At the r2SCAN+U level, Mn3Ta2O8 in C2/c shows an elastic shear modulus of 51 GPa and an elastic modulus (E) of 137 GPa.
According to r2SCAN+rVV10, Y2PSe in P4/mmm has an elastic shear modulus of 61 GPa and an elastic modulus (E) of 149 GPa.